Calculated properties

When tetragonal Ni2Fe4Ti3Hf3 (I4/mmm) is calculated with DFT (LDA) (remark: doubtful: it includes the strain energy of another functional's geometry), the excess enthalpy over a mechanical mixture of P4/mmm Hf3Fe2Ni and P4/mmm Ti3Fe2Ni is 28.71 meV atom⁻¹.